When cubic ZrO2 (space group Fm-3m) (at 10 GPa) is calculated with GGA-PBE, the ε(0) is 36. When ZrO2 (cubic, Fm-3m) at ambient pressure is measured, the static permittivity is 29.3.
When LT-TiPtGe (+1.6% uniaxial strain along [001]) is calculated with GGA-PBE, the ε(0) is 25.
We ran GGA-PBEsol on Li8PbO6 (space group R-3) and found that its ε(0) is 12.
When InAlP2 (space group P3m1) (-2% biaxial strain in the (11-20) plane) is calculated with GGA-PBEsol, the ε(0) is 12.
We ran GGA-PBE on ZnSiN2 (space group P3m1) (remark: doubtful) and found that its ε(0) is 11.
We ran r²SCAN on YSc2In2N5 (space group Imm2) (-0.8% biaxial strain in the (001) plane) and found that its ε(0) is 45.
When Al4P2AsSb (space group Pmm2) is calculated with GGA-PBE (remark: doubtful), the ε(0) is 12.
We ran GGA-PBEsol on InPO4 (space group I4_1/amd) and found that its ε(0) is 10.
We ran GGA-PBEsol on SnGe2C3 (space group Imm2) (on the lattice of SnSi2C3) and found that its ε(0) is 11.
When Hf3N4 (space group I-43d) is calculated with GGA-PBEsol, the ε(0) is 14. As measured, Hf3N4 (amorphous) has a static permittivity of 30 (film, grown by atomic layer deposition).
When NaLi7O4 (space group P-43m) is calculated with GGA-PBE, the ε(0) is 9.
When Rb2PtC2 (space group P-3m1) (on the lattice of K2PtC2) is calculated with GGA-PBE (remark: doubtful), the ε(0) is 11.
We ran GGA-PBE on InAl4P5 (space group R3m) (-1% uniaxial strain along [0001]) and found that its ε(0) is 11.
We ran GGA-PBEsol on tetragonal PbTiO3 (space group P4mm) (+1.6% biaxial strain in the (001) plane) (remark: doubtful) and found that its ε(0) is 312. In experiments on unstrained PbTiO3 (perovskite, P4mm), the static permittivity is 200 (approximate value).
We ran GGA-PBEsol on vacancy-ordered double perovskite Cs2PtCl6 (space group Fm-3m) and found that its ε(0) is 6.
When double perovskite Sr2MgWO6 (space group I4/m) is calculated with GGA-PBE, the ε(0) is 23.
We ran GGA-PBEsol on Zr2SnGeO8 (space group Cmm2) and found that its ε(0) is 33.
When HfTiZr2O8 (space group I-42m) (+1.5% biaxial strain in the (110) plane) is calculated with GGA-PBE, the ε(0) is 39.
We ran PBE+D3(BJ) on SiS2 (space group P42/nmc) and found that its ε(0) is 8.
When TiSi3O8 (space group C2/m) is calculated with GGA-PBE, the ε(0) is 28.
We ran GGA-PBE on SrCeO3 (space group P3m1) (-1.5% biaxial strain in the (0001) plane) and found that its ε(0) is 25.
When MgCdZnTe3 (space group P3m1) (+1% biaxial strain in the (0001) plane) is calculated with r²SCAN, the ε(0) is 10.
When GeSiO4 (space group Cmmm) (on the lattice of SnSiO4) is calculated with GGA-PBEsol (remark: doubtful), the ε(0) is 25.
We ran GGA-PBEsol on KLiSe (space group P4/nmm) (+1.6% uniaxial strain along [100]) and found that its ε(0) is 9.